First-principles data

Q: What does HSE06 on r²SCAN+rVV10 geometries give for Hf0.5Zr0.5O2:Ba (Pca2₁, 3.12% cation-site substitution, 1.56% of O sites vacant for charge balance) ((111) film with ε_xx = ε_yy = -3% in the film plane, one Zr16Hf15BaO63 SQS supercell, homogeneous reversal via space group Pbcm, O atoms traversing the cation planes)?
A: The calculated energy band gap (at the transition state) is 5.18 eV.

Task: estimate the LC-ωPBE-D3(BJ)/SMD//B3LYP-D4 with no outer waters result for the aqueous equilibrium [La(H2PO4)(H2O)8]²⁺ + H2PO4⁻ ⇌ [La(H2PO4)2(H2O)7]⁺ + H2O (ligand, in any protonation state: phosphate) (remark: the same calculation in ωB97M-V/SMD missed its lab check; the method's mean absolute error on like measurements is 10.4 log units).
Answer: log stability constant (log₁₀ K) at 25 °C 5.7

Q: What does LAK on r²SCAN geometries give for an O atom (bonded to 3 In and 1 Ga; 3.24 Å from the defect) at an O vacancy holding one H (charge +1; as H on metal; the missing O was bonded to 1 In and 2 Ga; nearest metals Ga at 1.7 Å, In at 2.2 Å, Ga at 2.4 Å, In at 3.2 Å and Ga at 3.6 Å) in non-crystalline In-Ga oxide of metal composition In:Ga = 1:2 (remark: such values missed their lab check; a learned potential made the glass)?
A: The C_Q(¹⁷O) is 2.77 MHz.

Q: What does r²SCAN on HSE06 geometries give for Fe on Zr's site in monoclinic ZrO2 [P21/c] (charge -2, spin 2, about C1 symmetry, nucleus: O with 3 Zr at 2.10 to 2.18 Å, 2.47 Å from the atom with the most spin) (remark: in a test radical the isotropic part was over 25% off the all-electron value)?
A: The ¹⁷O A_iso is -5.57 MHz and the anisotropic part b of the ¹⁷O hyperfine interaction (A∥ = a_iso + 2b) is -1.46 MHz.

Q: What does hybrid DFT (HSE06) give for the N-for-O substitution in amorphous Ga-Zn oxide with 2 Ga to every 1 Zn (mean of 6 replaced O sites, each bonded to 3 Ga) (remark: a learned potential made the glass; not checked against measurements, and a related check on crystals missed; a single hole may be bound too weakly)?
A: The E_CBM - E(+/0) is 1.52 eV, the E_CBM - E(0/−) is 1.55 eV, the E(+/0) - E_VBM is 1.51 eV and the E(0/−) - E_VBM is 1.48 eV.

Task: estimate the DFT (r2SCAN) result for manganese segregated at the Rh(111)∥Ti(0001) coincidence interface (substituting on the most compressed Rh site, solute coverage 1 atom/1.00 nm², coincidence of 16:13 surface cells, twist angle 13.9°, in-plane strain in Ti of 1.6% and 1.6%) (remark: not checked against measurements; an idealized interface, with no sites tried inside the Ti).
Answer: energy change on moving the solute from a substitutional site in bulk Rh to the segregation site 0.02 eV

Q: What does optB86b-vdW give for a bilayer of MoSSe (Se-Mo-S from the bottom) on MoSSe (S-Mo-Se from the bottom) sliding from AbA BcB to AbA CaC stacking (out-of-plane pressure of 1 GPa, stacking labeled bottom to top, anions in uppercase) (remark: not checked against measurements)?
A: The in-plane lattice parameter a constrained to the monolayer value is 3.225 angstrom, the change in electrostatic potential difference across the slab (vacuum above minus vacuum below) is 99.7 mV, the switchable 2D polarization (half the absolute change in out-of-plane dipole moment per unit area) is 0.441 pC/m, the 2D stiffness coefficient C11 of a single layer is 127.1 N/m and the 2D stiffness coefficient C12 of a single layer is 28.4 N/m.

Task: estimate the r²SCAN on r²SCAN+rVV10 geometries result for a surface Ru atom (bonded to O and 9 Ru, and to N of the adsorbate; 1.1 Å below the adsorbate-free surface's top heavy atom; one of 2 alike) beside intact adsorbed NH on Ru(0001), with a quarter layer of O in hcp hollows (2×2) (coverage 0.99 per nm²).
Answer: Q_Bader of Ru (ground state) 0.41 e and Bader charge of Ru with the core hole (hole charge included) 0.08 e

Task: estimate the ωB97M-V/SMD//B3LYP-D4 result for Si–Ge bond oxidation in Si(OH)2F-GeH3 (SiGe cluster model) by aqueous H2O2 (multistep oxidation in 1 M etchant with 3 extra explicit solvent waters) (remark: this method missed its lab check; in ωB97M-V/SMD it lies below a neighboring minimum, so is no barrier from that side).
Answer: ΔG at 25 °C from the separated reactants to the first transition state (Si–O bond formation with hydrogen transfer) 46.4 kJ/mol

Task: estimate the TASK result for C_Si + H near the 4H-SiC/SiO2 interface (polar faces) (depth 1.4 Å in the 4H-SiC, SiO2 on C-face (000-1), interface 2) (remark: one site in one model; includes a wider rearrangement of the stack; its depth differs with its charge; the same calculation in HSE06 missed its lab check).
Answer: thermodynamic charge-state transition energy (+3/+1) measured from the valence band top of 4H-SiC 0.03 eV

Q: What does DFT (r2SCAN) give for the recoil ejection of Ga from the surface of rearranged form of amorphous InGaZnO4 with OH (kick along the outward normal to the Ga atom, which has 4 Ga-O bonds to the surface and lies 1.74 Å below the highest atom, 1.16 nm² cell at 0 K) (remark: not checked against measurements; a learned potential made the glass)?
A: The energy required to fully detach neutral Ga without re-optimisation of any atomic positions is 11.51 eV.

Q: What does r²SCAN molecular dynamics give for a primary knock-on fluorine atom in AlF3 (aluminium trifluoride) (α-AlF3, CN = 2 (Al), 176 atoms, 0 K, knock-on ~3° off an anti-bond direction (away from the bonded neighbour), 29° from the closest bond, θ_c = 57°, miss distance 0.8 Å to the F atom 5.0 Å in front) (remark: not checked against measurements; from the kinematics of one head-on collision with a free atom)?
A: The threshold H ion energy for any lasting displacement damage is 195 eV, the threshold He ion energy for any lasting displacement damage is 65.0 eV, the threshold B ion energy for any lasting displacement damage is 40.5 eV, the threshold F ion energy for any lasting displacement damage is 37.4 eV, the threshold Ar ion energy for any lasting displacement damage is 42.8 eV and the threshold As ion energy for any lasting displacement damage is 57.9 eV.

Q: What does rev-vdW-DF2 give for the band of the Si-O stretch of OH bonded to Hf and Si (one mode per cell) at the reacting site after the step O-SiMe3* + HfCl4 → O-HfCl3* + SiMe3Cl (earlier: SiMe3(NMe2) binds at O-H and loses NMe2 as HNMe2) on α-cristobalite SiO2(101) with 4.9 single silanols per nm² (1.6 nm² cell) (remark: the product may have lower forms)?
A: The average length of the stretching bonds is 1.688 angstrom.

Task: estimate the PBE0-D3(BJ)//ωB97X-D3(BJ) result for the gas-phase dissociation Fe(C6H6)(C4H6) → Fe(C6H6) + 1,3-C4H6 (ligand: butadiene) (remark: not checked against measurements; the double hybrid and the other functionals disagree).
Answer: bond dissociation energy D_0 2.12 eV

Q: What does HSE06 on r²SCAN+rVV10 geometries give for 2H-WS2 (P63/mmc) substitutionally doped with vanadium to 5.7×10²⁰ cm⁻³ (3.12% of the tungsten sites) (ordered uncharged dopants in a bulk layered crystal, r2SCAN+rVV10-optimized lattice of the undoped material, spin-orbit effects ignored) (remark: not checked against measurements)?
A: The impurity potential seen by holes 0.52 eV from E_V at a crystal momentum transfer of 0.57 Å⁻¹ (rms matrix element × V_cell) is 120 eV Å³.

Q: What does r²SCAN ΔSCF give for an In atom (with a share of the trapped electrons; neighbours O at 2.07, 2.15 and 2.27 Å; nearest metal In at 2.75 Å; 3.99 Å from the defect) at interstitial H (charge -1; as a hydroxyl; nearest metals In at 2.6 Å, In at 2.7 Å, In at 2.7 Å, In at 2.9 Å and In at 2.9 Å) in amorphous-phase In2O3 (remark: not checked against measurements; a learned potential made the glass; metals trap two of the electrons, and in HSE06 such forms are almost never as stable as charge +1; includes a lasting rearrangement of the glass; without the cell's charged background, about 0.2 eV higher per unit of positive charge)?
A: The indium 3d core-level binding energy minus its mean value in the film without defects is -0.10 eV.

Task: estimate the RPBE//rev-vdW-DF2 result for the reaction PtCl2(CO)2* → PtCl2(CO)* + CO* on Si-terminated PtSi(011) (axes b < a < c) precovered with 3.8 N(CH3)2 per nm² (supercell area of 1.58 nm²) (remark: an adsorbed state may be short-lived; it may split as it lands; DFT didn't follow the whole path; the reactant is unbound in this method, so this means little).
Answer: forward barrier E_a,fwd, referenced to the adsorbed reactant 0.78 eV

Q: What does ωB97M-V//r²SCAN+rVV10 give for Zr(NMe2)4 adsorbed on GaN(0001), with OH on three in four of the top Ga atoms and H2O on the rest (molecular adsorption, coverage 0.95 nm⁻²) (remark: not checked against measurements; the slab has an unscreened polarization field; the surface is metastable, as it has a lower form; at best metastable, as a reacted form is lower in r2SCAN+rVV10)?
A: The electronic adsorption energy ΔE_ads, exothermic negative is -1.10 eV.

Q: What does r²SCAN ΔSCF on r²SCAN+rVV10 geometries give for an O atom (bonded to Mo) of intact adsorbed MoOCl4 on fluorinated (-111) face of monoclinic-phase HfO2 carrying 18.3 fluorine atoms per square nanometer (surface coverage 0.76 nm⁻²) (remark: its lab check passed, but had no case like this; the surface is metastable, as it has a lower form)?
A: The O 1s BE (vs. E_vac of the adsorbate-free surface, one-point calibration to experiment) is 538.00 eV, the XPS chemical shift of O 1s from the substrate component is 0.17 eV, the initial-state component of the O 1s binding energy shift with respect to the substrate line is 0.45 eV and the relaxation contribution to the O 1s chemical shift with respect to the substrate peak is -0.28 eV.

Q: What does DFT (PBEsol) give for Be-Ti co-doped wurtzite GaN with 16.7% Be and 16.7% Ti on the cation sites (zero stress, single Ga32Be8Ti8N48 SQS, lowest-energy unconstrained switching path found, 48 f.u. reversed) (remark: not checked against measurements)?
A: The activation barrier for ferroelectric switching is 89.6 meV per formula unit.

Task: estimate the HSE06 on r²SCAN geometries result for a primary knock-on phosphorus atom in cubic InP (indium monophosphide) [#216] (144-atom simulation box at 0 K, one trajectory at recoil energy 14.3 eV, 4 bonded In neighbours, knock-on along [-0.2 -1 -0.57] at 29° to the direction towards one of them, In atom 2.2 Å forward along the recoil axis and 1.2 Å off it) (remark: not checked against measurements).
Answer: trajectory maximum of E_pot − E_pot(perfect crystal) 12.54 eV

Task: estimate the optB88-vdW//rev-vdW-DF2 result for the reaction N2H4* → NH2NH* + H* on Ir(211) precovered with 1.8 CH2CHCH2 per nm² (1.09 nm² cell) (remark: the same calculation in rev-vdW-DF2 missed its lab check on clean surfaces' barriers).
Answer: forward barrier E_a,fwd, referenced to the adsorbed reactant 0.59 eV, E_a of the reverse step, with the products adsorbed apart as the reference 1.29 eV and coverage-induced shift of the transition-state energy from its clean-surface value, both relative to the gas phase 0.37 eV

Q: What does ωB97X-D3(BJ) give for the gas-phase adduct of ScBr3 with CH3CH2OH preceding protonolysis to Sc(CH3CH2O)Br2 and HBr (multiplicity = 1)?
A: The H-Br internuclear distance for the bond formed in going from reactants to products is 3.06 angstrom and the MBO(H–Br) for the bond formed during the reaction is 0.00.

Task: estimate the optB88-vdW//rev-vdW-DF2 result for RhH(PF3)4 on H/Rh(111) at an H precoverage of 7.6 atoms/nm² (supercell area of 1.57 nm²) (remark: the same calculation in rev-vdW-DF2 missed its lab check on clean surfaces).
Answer: adsorbate binding energy (negative = attractive) -1.55 eV

Task: estimate the r²SCAN with a full core hole result for an O atom (neighbours Ga at 1.85 Å (which has 5 O), Ga at 2.02 Å (5 O), In at 2.19 Å (6 O), In at 2.31 Å (6 O)) in non-crystalline In-Ga oxide of metal composition In:Ga = 1:1 (defect-free, melt-quenched sample 8, broadened by 1 eV, energy scale aligned to the experimental peak of ZnO) (remark: such values missed their lab check; a learned potential made the glass).
Answer: O K-edge XANES onset energy at σ = 0.25 Mb 532.77 eV, O K-edge XAS centroid (528–548 eV) 538.57 eV and O K-edge XAS peak position (only peak) 534.4 eV

Task: estimate the r²SCAN with semicore states result for a Ga atom (bonded to 5 O at 1.89 to 2.29 Å) in non-crystalline In-Ga oxide of metal composition In:Ga = 1:5 (quenched, defect-free, sample ID 8) (remark: such values missed their lab check; a learned potential made the glass).
Answer: ⁷¹Ga quadrupolar coupling constant C_Q -15.9 MHz

Q: What does G0W0@ωB97X-D3(BJ)//ωB97X-D3(BJ) give for gaseous InCl2(hmds) (name: (bis(trimethylsilyl)amido)dichloroindium) (remark: not checked against measurements)?
A: The binding energy of occupied level 20 counted down from the HOMO, degenerate levels counted once is 24.6 eV, the binding energy of occupied level 21 counted down from the HOMO, degenerate levels counted once is 25.5 eV, the binding energy of occupied level 22 counted down from the HOMO, degenerate levels counted once is 25.8 eV and the binding energy of occupied level 23 counted down from the HOMO, degenerate levels counted once is 26.1 eV.

Q: What does r²SCAN+rVV10 give for the reaction BCl* → B* + Cl* (decomposition of an adsorbed fragment; the group's Cl moves to a surface Ge atom that is bonded to its site) bridging neighbouring atoms of two dimers in one row (Ge and Ge) on otherwise clean Ge(001)-2×1 (2.56 nm² cell) (remark: not checked against measurements; the reference surface relaxed to a lower form; the surface rearranged as it relaxed)?
A: The reaction energy, E(products) − E(reactants) is 0.56 eV.

Q: What does r²SCAN + T-matrix and Boltzmann transport give for In on C's site in 3C-SiC [F-43m] (charge +1, 2 unpaired electrons, no free-carrier scattering, 1e20 defects/cm³) (remark: this method missed its lab check on dopants that give free carriers; the defect's scattering is probably a little low; leaves out scattering by the defect's spin or reorientation; may not be converged in the phonon mesh; rough, as its electronic state depends on the k-points)?
A: The phonon thermal conductivity at 300 K with defect-induced force-constant changes but no mass difference is 178 W/(m K).

Task: estimate the r²SCAN+rVV10 result for the etch step (*Br)(*O)(*OH)2AlBr2 → the surface without it + AlBr3(g) (AlBr3 leaving; once the site has reacted with 3 HBr) on Al2O3 (amorphous, clean surface) (at the Al that starts bonded to O at 1.86, O at 1.92, O at 1.96, Br at 2.42, Br at 2.60 and Br at 2.65 Å, whose 1.92 Å bond breaks, whose 1.86 Å bond breaks, whose 1.96 Å bond breaks, 1.11 nm² cell) (remark: one patch of a glass that a learned potential made; the saddle covers only part of the step; the saddle may be that of another motion).
Answer: Al-O distance at the transition state (a bond that the reaction breaks, shortest of 3) 1.84 Å, Al-O distance at the transition state (a bond that the reaction breaks, longest of 3) 3.48 Å and scissile Br–Al bond length in the transition structure 3.46 angstrom

Task: estimate the transition-state theory on rev-vdW-DF2//r²SCAN+rVV10 result for the reaction N-H* + ZrCl4 → N-ZrCl3* + HCl (first ligand exchange) on AlN (10-10) facet with one Al–NH2 bond per top Al and one N–H bond per top N (cell area 0.93 nm²) (remark: r2SCAN+rVV10 missed its lab check on barriers; other bonds change too; the products lie above the transition state).
Answer: lg(k/s⁻¹) from an intermediate at 100 °C 5.9, lg(k/s⁻¹) from an intermediate at 200 °C 7.2, lg(k/s⁻¹) from an intermediate at 300 °C 8.1 and lg(k/s⁻¹) from an intermediate at 400 °C 8.8

Q: What does rev-vdW-DF2 give for AlH2(CH3) on Al/Ru-terminated RuAl(110) (remark: this method missed its lab check on binding energies; a bond is so stretched that an adsorbate may be little more than its pieces)?
A: The harmonic-oscillator adsorption free energy at 10 Pa, 200 °C is -2.72 eV, the harmonic-oscillator adsorption free energy at 10 Pa, 300 °C is -2.48 eV and the harmonic-oscillator adsorption free energy at 10 Pa, 400 °C is -2.24 eV.